ZrSi2 on Si(001), with segregated Sb; r2SCAN with HSE06 band edges (remark: this method failed its lab check); barrier height ΦBn 0.23 eV; barrier height ΦBp 0.89 eV
Rh(001) deposited on CaWO4(112); r2SCAN+rVV10 with HSE06 band edges; barrier height ΦBn 1.68 eV
a-P0.7Ga0.3O1.89N0.21 in contact with 4H-SiC; r2SCAN with hybrid band edges (remark: a learned potential made the glass; this method failed a lab check: barrier for electrons); electron injection barrier 3.363 eV
Pnma Fe3C(010) on R-3c Fe2O3(0001); r2SCAN+rVV10 with HSE06 band edges (remark: this method failed a lab check: a barrier's change between two metals on one substrate); barrier height ΦBn 1.10 eV; barrier height ΦBp 2.34 eV
P63/mmc PtSn(10-11) on C2/c LaNbO4(22-1); r2SCAN+rVV10 with HSE06 band edges (remark: this method failed a lab check: a barrier's change between two metals on one substrate); barrier height ΦBn 1.69 eV; barrier height ΦBp 3.57 eV
Pt on c-BN(001); r2SCAN with HSE06 band edges (remark: this method failed its lab check); barrier height ΦBn 3.32 eV; barrier height ΦBp 2.46 eV
cubic FeRh(110)/cubic MgAl2O4(110) interface; r2SCAN+rVV10 with HSE06 band edges (remark: this method failed a lab check: a barrier's change between two metals on one substrate); barrier height ΦBn 3.38 eV; barrier height ΦBp 3.89 eV
rhombohedral PtCoO2(0001)/rhombohedral CaUO4(01-12) interface; r2SCAN+rVV10 with HSE06 band edges (remark: this method failed a lab check: a barrier's change between two metals on one substrate); barrier height ΦBn 0.50 eV; barrier height ΦBp 3.09 eV
cubic ScPd3(110)/cubic ZnS(110) interface; r2SCAN+rVV10 with HSE06 band edges (remark: this method failed a lab check: a barrier's change between two metals on one substrate); barrier height ΦBn 1.63 eV; barrier height ΦBp 1.77 eV
TaIr on GaAs(001); r2SCAN with HSE06 band edges (remark: this method failed its lab check); barrier height ΦBn 0.48 eV; barrier height ΦBp 0.75 eV
cubic HfB12(100)/orthorhombic AlGaN2(100) [wurtzite (11-20)] interface; r2SCAN+rVV10 with HSE06 band edges (remark: this method failed a lab check: a barrier's change between two metals on one substrate); barrier height ΦBn 1.94 eV; barrier height ΦBp 2.45 eV
SnSe monolayer/AuAl2(111) interface; r2SCAN+rVV10 with HSE06 band edges (remark: the sheet didn't stay whole; this method failed a lab check: a barrier's change between two contacts, against spectra); barrier height ΦBn 0.722 eV; barrier height ΦBp 0.823 eV